Simulation summary

[G0W0@ωB97X-D3(BJ)//ωB97X-D3(BJ)] gaseous Ni(MeCp)H, name: hydrido(methylcyclopentadienyl)nickel (remark: not checked against measurements): EB of occupied level 1 (numbered from the HOMO, degenerate levels grouped) = 8.2 eV, EB of occupied level 2 (numbered from the HOMO, degenerate levels grouped) = 8.6 eV, EB of occupied level 3 (numbered from the HOMO, degenerate levels grouped) = 9.0 eV, EB of occupied level 4 (numbered from the HOMO, degenerate levels grouped) = 9.3 eV, EB of occupied level 5 (numbered from the HOMO, degenerate levels grouped) = 9.7 eV, EB of occupied level 6 (numbered from the HOMO, degenerate levels grouped) = 9.8 eV